MACE-MPA-0 (machine-learned potential) gives CoPdNi in P3m1 an arithmetic mean of the Voigt and Reuss shear moduli of 73.57 GPa, a Young's modulus (Voigt–Reuss–Hill average) of 194.5 GPa, a C11 of 300.1 GPa, a C12 of 151.8 GPa, a C13 of 105.8 GPa and a C33 of 311.7 GPa.

WC gives ZnAgPO4 in I-4 an arithmetic mean of the Voigt and Reuss shear moduli of 18.83 GPa, a Young's modulus (Voigt–Reuss–Hill average) of 52.61 GPa, a C11 of 114.8 GPa, a C12 of 71.04 GPa, a C13 of 76.94 GPa and a C33 of 90.51 GPa.